Calculations on Pd with r2SCAN0 yield a spin moment at the Pd site of 0.51 μB.